First-principles data

Within DFT (r2SCAN), RbNi(CN)2Br [I4/mmm] is found to have a mass per unit volume of 3.19 g cm⁻³.
Within r2SCAN+U, Ba2Mn(BO3)2 [R-3m] is found to have a mass per unit volume of 5.22 g cm⁻³.